{"formula": "tetragonal Ti2Pt2Cu2InAl", "sg": "P-4m2", "xc": "DFT-r2SCAN", "dNN(Pt–Al) [Å]": 2.62, "dNN(Ti–Cu) [Å]": 2.62, "dNN(Ti–Pt) [Å]": 2.62, "dNN(Cu–In) [Å]": 2.77}
{"formula": "orthorhombic Tb3FeB7", "sg": "Cmcm", "xc": "DFT-r2SCAN", "closest B–B contact distance [Å]": 1.70, "dNN(Fe–B) [Å]": 2.26, "dNN(Tb–B) [Å]": 2.62}